Relaxed structures from a DFT study of cyclo[CCHCHCHCHCH] adsorbed on Si/Ti-terminated C54-TiSi2(131) (axes a < b < c)

They can include metastable forms and reference structures, such as a clean host or a free molecule. Learned potentials proposed many of the starting structures, and made any amorphous part.

A slab (C6H5Si48Ti24), relaxed in rev-vdW-DF2 with the first 36 atoms held:
83
Lattice="11.2998 0 0 -0.3276 9.7828 0 0 0 25" pbc="T T F"
Ti 2.534 0.134 6.02
Si -0.004 1.211 6
Si 8.731 2.317 6.04
Ti 6.192 3.394 6.02
Si 3.653 4.472 6
Si 1.088 5.578 6.04
Ti 9.849 6.655 6.02
Si 7.311 7.733 6
Si 4.746 8.839 6.04
Si 6.667 0.95 6.575
Si 4.103 2.057 6.615
Ti 1.564 3.134 6.596
Si 10.325 4.211 6.575
Si 7.76 5.317 6.615
Ti 5.221 6.395 6.596
Si 2.682 7.472 6.575
Si 0.117 8.578 6.615
Ti 8.879 9.656 6.596
Si 4.083 0.167 8.302
Si 1.518 1.274 8.342
Ti 10.279 2.351 8.322
Si 7.74 3.428 8.302
Si 5.175 4.535 8.342
Ti 2.636 5.612 8.322
Si 0.098 6.689 8.302
Si 8.832 7.796 8.342
Ti 6.294 8.873 8.322
Si 8.189 1.013 8.918
Ti 5.651 2.09 8.898
Si 3.112 3.168 8.878
Si 0.547 4.274 8.918
Ti 9.308 5.351 8.898
Si 6.769 6.428 8.878
Si 4.204 7.535 8.918
Ti 1.666 8.612 8.898
Si 10.427 9.69 8.878
Si 0.509 2.385 10.617
Si 4.175 5.639 10.616
Si 7.836 8.92 10.62
Si 5.595 0.254 10.686
Ti 3.059 1.313 10.674
Si 9.246 3.523 10.677
Ti 6.705 4.589 10.671
Si 1.625 6.768 10.668
Ti 10.367 7.85 10.655
Si 7.214 2.142 11.171
Ti 2.091 4.301 11.232
Si 10.885 5.409 11.171
Si 8.277 6.518 11.242
Ti 5.756 7.552 11.17
Si 3.232 8.669 11.221
Ti 9.721 1.047 11.252
Si 4.607 3.248 11.288
Si 0.631 9.775 11.309
Si 0.705 7.789 12.828
Ti 7.159 0.273 12.887
Si 4.707 1.253 12.944
Si 1.903 2.411 12.895
Ti 10.787 3.555 12.863
Si 8.327 4.56 12.92
Ti 3.168 6.769 12.884
Si 5.625 5.745 12.961
Si 9.379 8.962 12.986
Ti 6.197 3.264 13.432
Ti 9.871 6.517 13.421
Si 7.279 7.564 13.437
Si 8.672 2.185 13.529
Si 3.648 4.274 13.483
Si 1.087 5.385 13.543
Si 4.828 8.58 13.479
Si 11.084 1.17 13.702
Ti 2.243 9.755 13.716
C 0.892 0.575 15.132
H -0.064 8.289 15.324
C 1.975 1.477 15.425
H 1.803 2.556 15.396
C 0.768 8.988 15.439
C 3.243 0.989 15.818
C 2.031 8.499 15.831
H 4.061 1.69 15.987
H 2.171 7.43 16.002
C 3.117 9.39 15.98
H 4.1 9.009 16.255

A slab (C6H5Si48Ti24), relaxed in rev-vdW-DF2 with the first 36 atoms held:
83
Lattice="11.2998 0 0 -0.3276 9.7828 0 0 0 25" pbc="T T F"
Ti 2.534 0.134 6.02
Si -0.004 1.211 6
Si 8.731 2.317 6.04
Ti 6.192 3.394 6.02
Si 3.653 4.472 6
Si 1.088 5.578 6.04
Ti 9.849 6.655 6.02
Si 7.311 7.733 6
Si 4.746 8.839 6.04
Si 6.667 0.95 6.575
Si 4.103 2.057 6.615
Ti 1.564 3.134 6.596
Si 10.325 4.211 6.575
Si 7.76 5.317 6.615
Ti 5.221 6.395 6.596
Si 2.682 7.472 6.575
Si 0.117 8.578 6.615
Ti 8.879 9.656 6.596
Si 4.083 0.167 8.302
Si 1.518 1.274 8.342
Ti 10.279 2.351 8.322
Si 7.74 3.428 8.302
Si 5.175 4.535 8.342
Ti 2.636 5.612 8.322
Si 0.098 6.689 8.302
Si 8.832 7.796 8.342
Ti 6.294 8.873 8.322
Si 8.189 1.013 8.918
Ti 5.651 2.09 8.898
Si 3.112 3.168 8.878
Si 0.547 4.274 8.918
Ti 9.308 5.351 8.898
Si 6.769 6.428 8.878
Si 4.204 7.535 8.918
Ti 1.666 8.612 8.898
Si 10.427 9.69 8.878
Si 0.518 2.38 10.616
Si 4.179 5.659 10.62
Si 7.824 8.907 10.617
Si 5.589 0.263 10.677
Ti 3.048 1.329 10.671
Si 9.268 3.509 10.669
Ti 6.71 4.59 10.656
Si 1.61 6.776 10.686
Ti 10.374 7.836 10.674
Ti 9.733 1.042 11.231
Si 7.228 2.149 11.171
Si 4.62 3.258 11.242
Ti 2.098 4.292 11.17
Si 10.874 5.41 11.222
Si 3.229 8.665 11.17
Si 8.274 6.515 11.31
Ti 5.736 7.57 11.25
Si 0.622 9.771 11.287
Si 8.348 4.53 12.831
Ti 7.129 0.295 12.862
Si 4.67 1.301 12.92
Ti 10.811 3.51 12.886
Ti 3.174 6.796 12.886
Si 0.723 7.776 12.941
Si 9.216 8.935 12.892
Si 1.967 2.486 12.962
Si 5.722 5.703 12.987
Ti 2.54 0.005 13.431
Ti 6.214 3.257 13.422
Si 3.623 4.305 13.437
Si -0.009 1.015 13.482
Si 8.73 2.125 13.543
Si 1.171 5.32 13.481
Si 4.687 8.707 13.528
Ti 9.886 6.5 13.716
Si 7.097 7.692 13.702
C 8.208 7.105 15.132
H 7.59 5.034 15.331
C 8.418 5.738 15.444
C 9.288 8.013 15.419
H 9.111 9.092 15.389
C 9.684 5.256 15.835
C 10.559 7.533 15.811
H 9.83 4.188 16.009
C 10.767 6.153 15.979
H 0.074 8.239 15.974
H 0.452 5.777 16.253

A slab (C6H5Si48Ti24), relaxed in rev-vdW-DF2 with the first 36 atoms held:
83
Lattice="11.2998 0 0 -0.3276 9.7828 0 0 0 25" pbc="T T F"
Ti 2.534 0.134 6.02
Si -0.004 1.211 6
Si 8.731 2.317 6.04
Ti 6.192 3.394 6.02
Si 3.653 4.472 6
Si 1.088 5.578 6.04
Ti 9.849 6.655 6.02
Si 7.311 7.733 6
Si 4.746 8.839 6.04
Si 6.667 0.95 6.575
Si 4.103 2.057 6.615
Ti 1.564 3.134 6.596
Si 10.325 4.211 6.575
Si 7.76 5.317 6.615
Ti 5.221 6.395 6.596
Si 2.682 7.472 6.575
Si 0.117 8.578 6.615
Ti 8.879 9.656 6.596
Si 4.083 0.167 8.302
Si 1.518 1.274 8.342
Ti 10.279 2.351 8.322
Si 7.74 3.428 8.302
Si 5.175 4.535 8.342
Ti 2.636 5.612 8.322
Si 0.098 6.689 8.302
Si 8.832 7.796 8.342
Ti 6.294 8.873 8.322
Si 8.189 1.013 8.918
Ti 5.651 2.09 8.898
Si 3.112 3.168 8.878
Si 0.547 4.274 8.918
Ti 9.308 5.351 8.898
Si 6.769 6.428 8.878
Si 4.204 7.535 8.918
Ti 1.666 8.612 8.898
Si 10.427 9.69 8.878
Si 0.513 2.38 10.609
Si 4.167 5.651 10.619
Si 7.828 8.925 10.64
Si 5.602 0.253 10.685
Ti 3.041 1.32 10.662
Si 9.262 3.518 10.675
Ti 6.702 4.582 10.678
Si 1.614 6.779 10.677
Ti 10.366 7.85 10.669
Si 7.202 2.138 11.195
Ti 2.077 4.304 11.211
Si 10.883 5.415 11.174
Ti 5.744 7.56 11.206
Si 3.237 8.664 11.175
Si 0.946 0.005 11.298
Ti 9.719 1.049 11.281
Si 4.587 3.263 11.258
Si 8.265 6.531 11.255
Si 4.642 1.297 12.865
Ti 10.838 3.559 12.864
Si 8.338 4.554 12.9
Si 5.601 5.722 12.948
Ti 3.144 6.795 12.885
Si 0.698 7.8 12.899
Si 9.355 8.952 12.942
Ti 7.126 0.308 12.971
Si 2 2.465 12.957
Ti 9.866 6.52 13.443
Si 7.303 7.499 13.423
Ti 2.226 9.779 13.45
Si 0.048 1.06 13.527
Si 8.832 2.22 13.5
Ti 6.18 3.251 13.466
Si 3.608 4.311 13.477
Si 1.103 5.386 13.538
Si 4.713 8.647 13.467
C 7.722 1.783 14.949
H 8.012 9.501 15.342
C 7.541 0.451 15.459
H 7.164 3.868 15.46
C 6.88 2.802 15.56
C 6.46 0.142 16.301
C 5.821 2.462 16.403
H 6.019 8.895 16.648
C 5.567 1.122 16.728
H 5.208 3.257 16.833
H 4.727 0.862 17.372

A slab (C6H5Si48Ti24), relaxed in rev-vdW-DF2 with the first 36 atoms held:
83
Lattice="11.2998 0 0 -0.3276 9.7828 0 0 0 25" pbc="T T F"
Ti 2.534 0.134 6.02
Si -0.004 1.211 6
Si 8.731 2.317 6.04
Ti 6.192 3.394 6.02
Si 3.653 4.472 6
Si 1.088 5.578 6.04
Ti 9.849 6.655 6.02
Si 7.311 7.733 6
Si 4.746 8.839 6.04
Si 6.667 0.95 6.575
Si 4.103 2.057 6.615
Ti 1.564 3.134 6.596
Si 10.325 4.211 6.575
Si 7.76 5.317 6.615
Ti 5.221 6.395 6.596
Si 2.682 7.472 6.575
Si 0.117 8.578 6.615
Ti 8.879 9.656 6.596
Si 4.083 0.167 8.302
Si 1.518 1.274 8.342
Ti 10.279 2.351 8.322
Si 7.74 3.428 8.302
Si 5.175 4.535 8.342
Ti 2.636 5.612 8.322
Si 0.098 6.689 8.302
Si 8.832 7.796 8.342
Ti 6.294 8.873 8.322
Si 8.189 1.013 8.918
Ti 5.651 2.09 8.898
Si 3.112 3.168 8.878
Si 0.547 4.274 8.918
Ti 9.308 5.351 8.898
Si 6.769 6.428 8.878
Si 4.204 7.535 8.918
Ti 1.666 8.612 8.898
Si 10.427 9.69 8.878
Si 0.515 2.388 10.627
Si 4.168 5.646 10.622
Si 7.827 8.89 10.602
Si 5.599 0.241 10.658
Ti 3.045 1.326 10.684
Si 9.257 3.518 10.673
Ti 6.7 4.592 10.677
Si 1.614 6.763 10.674
Ti 10.349 7.851 10.654
Ti 9.717 1.038 11.195
Si 7.223 2.16 11.155
Ti 2.084 4.295 11.241
Si 10.876 5.411 11.174
Si 3.205 8.671 11.229
Si 4.594 3.273 11.3
Si 8.266 6.516 11.285
Ti 5.722 7.551 11.277
Si 0.625 9.781 11.284
Ti 7.191 0.293 12.822
Si 4.71 1.24 12.822
Si 0.635 7.813 12.831
Ti 10.795 3.536 12.874
Si 8.336 4.535 12.911
Ti 3.142 6.769 12.89
Si 1.962 2.448 13.019
Si 5.653 5.692 13.012
Si 9.344 9.001 13.007
Ti 6.232 3.237 13.436
Ti 9.858 6.508 13.441
Si 11.21 1.089 13.49
Si 8.759 2.112 13.514
Si 3.659 4.267 13.531
Si 1.054 5.391 13.492
Si 7.372 7.577 13.518
Si 5.003 8.63 13.573
Ti 2.191 9.73 13.671
H 2.847 6.88 15.015
C 3.828 8.862 15.037
C 2.717 7.981 15.144
C 3.965 0.433 15.471
H 4.814 1.118 15.459
C 1.452 8.444 15.597
H 0.623 7.74 15.689
C 1.595 0.02 15.918
C 2.699 0.906 15.871
H 0.619 0.375 16.248
H 2.574 1.952 16.151

A slab (C6H5Si48Ti24), relaxed in rev-vdW-DF2 with the first 36 atoms held:
83
Lattice="11.2998 0 0 -0.3276 9.7828 0 0 0 25" pbc="T T F"
Ti 2.534 0.134 6.02
Si -0.004 1.211 6
Si 8.731 2.317 6.04
Ti 6.192 3.394 6.02
Si 3.653 4.472 6
Si 1.088 5.578 6.04
Ti 9.849 6.655 6.02
Si 7.311 7.733 6
Si 4.746 8.839 6.04
Si 6.667 0.95 6.575
Si 4.103 2.057 6.615
Ti 1.564 3.134 6.596
Si 10.325 4.211 6.575
Si 7.76 5.317 6.615
Ti 5.221 6.395 6.596
Si 2.682 7.472 6.575
Si 0.117 8.578 6.615
Ti 8.879 9.656 6.596
Si 4.083 0.167 8.302
Si 1.518 1.274 8.342
Ti 10.279 2.351 8.322
Si 7.74 3.428 8.302
Si 5.175 4.535 8.342
Ti 2.636 5.612 8.322
Si 0.098 6.689 8.302
Si 8.832 7.796 8.342
Ti 6.294 8.873 8.322
Si 8.189 1.013 8.918
Ti 5.651 2.09 8.898
Si 3.112 3.168 8.878
Si 0.547 4.274 8.918
Ti 9.308 5.351 8.898
Si 6.769 6.428 8.878
Si 4.204 7.535 8.918
Ti 1.666 8.612 8.898
Si 10.427 9.69 8.878
Si 0.495 2.39 10.624
Si 4.179 5.638 10.614
Si 1.645 6.738 10.623
Si 7.812 8.919 10.59
Si 5.586 0.273 10.697
Ti 3.036 1.332 10.684
Si 9.236 3.526 10.708
Ti 6.699 4.596 10.686
Ti 10.367 7.846 10.677
Si 7.213 2.156 11.188
Ti 2.095 4.274 11.198
Si 10.885 5.405 11.181
Ti 5.739 7.564 11.207
Si 3.25 8.664 11.165
Si 0.944 0.002 11.291
Ti 9.722 1.03 11.307
Si 4.612 3.248 11.275
Si 8.259 6.533 11.289
Si 0.776 7.714 12.697
Ti 7.124 0.277 12.882
Ti 10.771 3.605 12.898
Ti 3.161 6.782 12.864
Si 9.188 8.882 12.91
Si 4.648 1.274 12.963
Si 1.983 2.476 13.012
Si 8.327 4.608 12.98
Si 5.649 5.734 12.981
Si 11.244 1.231 13.473
Si 8.645 2.201 13.517
Ti 6.185 3.269 13.454
Si 3.613 4.292 13.492
Ti 9.935 6.578 13.517
Si 7.189 7.59 13.528
Si 4.736 8.64 13.498
Ti 2.175 9.698 13.502
Si 1.182 5.299 13.554
C -0.035 9.713 14.744
C 10.163 8.69 14.846
H 9.234 9.148 15.25
C 10.533 7.434 15.517
C 1.116 9.57 15.544
H 2.11 0.659 15.708
H 9.713 6.756 15.837
C 0.476 7.304 16.172
C 1.402 8.344 16.206
H 0.704 6.364 16.679
H 2.334 8.23 16.76
